Calculated properties

1. As2Se3 in C2/m, substitutional La on the As site, 4i lattice site, nearest-neighbour shell of 3 Se atoms, mean separation 2.47 Å: r2SCAN+rVV10 d_min(La–Se), q = 0 3.02 angstrom, off-center distance of the La dopant, charge state 0 0.99 angstrom